Computed values

cluster of 4 Mn atoms on Ru(0001) precovered with 0.25 ML of O at hcp sites in a (2×2) pattern, lowest form found, unreacted with the surface | r2SCAN+rVV10 (remark: this method missed its lab check; a larger cell may hold a lower, longer shape; rests on an intact structure that is metastable against reacting with the surface; the slab's magnetism may be an artefact) | energy per atom to break the cluster up completely into isolated adatoms on the surface: 0.22 eV | E_detach (one atom to an isolated adatom): 0.18 eV | average energy per atom needed to remove all atoms of the cluster from the surface to vacuum as free atoms: 3.44 eV | fragmentation energy into adsorbed clusters of 2 and 2 atoms: 0.17 eV